First-principles data

| compound | symmetry | system | theory | remark | result |
|---|---|---|---|---|---|
| IrF2(ads) → IrF(ads) + F(ads) on IrAl(110) with mixed Al/Ir termination | - | - | RPBE//rev-vdW-DF2 | this method puts whole depositions too far uphill | reaction energy relative to isolated adsorbed species, without coadsorbate interactions -0.63 eV |
| the reaction NO* → N* + O* on W(110) | - | - | harmonic transition-state theory on RPBE//rev-vdW-DF2 | the saddle has no imaginary mode on a rigid slab; the saddle is mainly another motion than the bond's breaking | lg(k_fwd/s⁻¹) at 200 °C 12.5; lg(k_fwd/s⁻¹) at 300 °C 12.5; lg(k_fwd/s⁻¹) at 400 °C 12.6; common logarithm of the rate constant of the back reaction in s⁻¹ per site, at 300 °C and unit coverages -16.0 |
| (0001)-oriented wurtzite Al0.67Sc0.33N between shorted (111)-oriented aluminum electrodes | - | 8 cation planes thick, ordered alloy with zigzag chains of the rarer cation, fcc Al strained to fit the film, abrupt single-domain model, with 1/3 N added for each outermost cation at its top interface | LDA on r²SCAN+rVV10 geometries | not checked against measurements; an electrode reconstructed; such voltages were far off in lab checks, mostly with the wrong sign | built-in voltage (Φ_Bn,top − Φ_Bn,bottom)/q at D = 0 -0.13 V |
| HfF4(100) with one added HfF4 unit | - | reaction Hf* + F* + Al(CH3)3(g) → Hf(CH3)* + AlF(CH3)2(g) at the added Hf atom (originally bonded to 6 F), 1.52 nm² cell | RPBE//r²SCAN+rVV10 | not checked against measurements | ΔE of ligand uptake 0.30 eV |
| TiN(111), with a full layer of O in the places of the next N, and H on one O in three | - | reaction Mo(cht)(CO)3 → Mo(cht)(CO)2* + CO (Mo(cht)(CO)3 = tricarbonyl(cycloheptatriene)molybdenum), 0.93 nm² cell, gas at 10 Pa | transition-state theory on rev-vdW-DF2//r²SCAN+rVV10 | not checked against measurements | E_a for desorption of the gaseous product (Arrhenius, 250 °C) 0.19 eV; log10[k_des(product) (s⁻¹)] at 250 °C 12.7 |
| perovskite SrTiO3 with 1 Ti replaced by Zr in a supercell of 4 formula units | - | P4 phase in a (001) film epitaxially constrained to the SrRuO3 lattice, referred to pseudocubic axes a ≤ b | r²SCAN+rVV10 | this method missed its lab check; functionals give different space groups; for one orientation of the dopants; the cell is polar, so this may be a frozen ferroelectric's response; r2SCAN+rVV10 missed a lab check of how strain shifts anatase's soft mode; omits the quantum motion that keeps real SrTiO3 non-polar | frequency of the soft mode polarized along a 40 cm-1; wavenumber of the soft transverse optical phonon polarised along b 40 cm-1; ω_soft (E ∥ c) 165 cm-1; Δε_soft/ε_ion along a 0.27; soft-mode dielectric strength normalised to the sum over all polar phonons (E ∥ b) 0.27; soft-mode fraction of the ionic dielectric tensor component ε_ion,cc 0.32 |
| amorphous In-Ga-Zn-O (In:Ga:Zn = 1:3:6) | - | Ga atom (with a share of the trapped electrons; neighbours O at 1.86, 1.91 and 1.95 Å; nearest metal In at 2.60 Å; 2.54 Å from the defect) at an O vacancy holding one H (charge -1; as H on metal; the missing O was bonded to 2 In, 1 Ga and 1 Zn; nearest metals In at 2.0 Å, Zn at 2.0 Å, Ga at 2.5 Å, In at 2.6 Å and Zn at 3.1 Å) | DFT-r2SCAN | such values missed their lab check; a learned potential made the glass; the structure isn't a minimum in HSE06; metals trap two of the electrons, and in HSE06 such forms are almost never as stable as charge +1; includes a lasting rearrangement of the glass; the sign means little, as η is near 1 | C_Q(⁷¹Ga) -20.7 MHz; EFG asymmetry parameter η 0.96 |
| aqueous cleavage of the Si-Cl bond of Si(SiH3)3-Cl (a cluster model of silicon after a halogen's etch) by water (helped by NH4⁺) | - | with 3 extra water molecules treated explicitly, 1 mol L⁻¹ etchant, direct pathway involving no adduct | PBE0-D3(BJ)/SMD//B3LYP-D4 | this method missed its lab check; the change with temperature is unreliable | decadic logarithm of the Eyring–Polanyi rate per bond in s⁻¹ at 80 °C with etchant at 1 mol dm⁻³ 4.4 |
| amorphous Al2O3 with 7.2 OH/nm² | - | tricarbonyl(cycloheptatriene)molybdenum adsorbed on a full inhibitor layer of acetylacetone (enol) (bound by Hacac + OH* → C5H7O2* + H2O; 3.6 per nm²), less one molecule per cell,, in-plane cell area 1.11 nm² | transition-state theory on r²SCAN+rVV10 | not checked against measurements; one patch of a glass that a learned potential made; the slab has a lower form; with estimated vibrations | Arrhenius parameter E_a of molecular desorption at 250 °C 0.62 eV; log10(A_des / s⁻¹) for molecular desorption at 250 °C 17.9; log10 of the first-order rate constant for molecular desorption in s⁻¹ at 150 °C 10.6; log10 of the first-order rate constant for molecular desorption in s⁻¹ at 250 °C 12.0; log10 of the first-order rate constant for molecular desorption in s⁻¹ at 350 °C 12.9 |
| the aqueous cleavage of the Si-C bond of Si(OH)F2-CH3 (a cluster model of a low-k organosilicate) by OH⁻ | - | 3 further explicit waters, etchant at 1 mol/L, associative path | ωB97M-V/SMD//B3LYP-D4 | this method missed its lab check | Gibbs free energy of the reactant complex relative to the separated reactants at 25 °C -22.9 kJ mol⁻¹; Gibbs energy change at 25 °C on going from the separated reactants to transition state 1 (Si-O formation accompanied by 2 H transfers) 37.4 kJ mol⁻¹; ΔG of the adduct intermediate with respect to the separate reactants at 25 °C -29.2 kJ mol⁻¹; Gibbs free energy change from the separate reactants to transition state 2 (Si–C bond rupture with 2 H transfers) at 25 °C 122.1 kJ mol⁻¹; ΔG(separated reactants → product complex) at 25 °C -134.6 kJ mol⁻¹ |
| Pd2Si | P-62m | O trapped at a vacancy of Pd, the lowest of the inequivalent Pd sites, O next to 2 Si, including the vacancy's formation, O taken from O2 gas, removed Pd referred to the pure element | RPBE on rescaled r²SCAN geometries | not checked against measurements; the whole cell distorts, so it may depend much on the cell's size | dissolution energy neglecting zero-point vibrations 0.24 eV; solution energy with zero-point vibrational energy (ZPVE) evaluated at the r2SCAN level 0.27 eV |
| H-terminated Si(110) (one H per top-layer Si atom) | - | reaction Si2H6 → SiH2(SiH3)* + H* (opening one of the surface's Si-Si bonds), in-plane cell area 1.25 nm² | optB88-vdW//r²SCAN+rVV10 | r2SCAN+rVV10 missed its lab check on barriers | surface reaction barrier starting from the adsorbed state 2.56 eV; transition-state energy relative to the separated reactants 2.22 eV |